Within r2SCAN, Ti3Pd4Al (Pmma) is found to have a g(E_F) of 0.77 per eV per atom.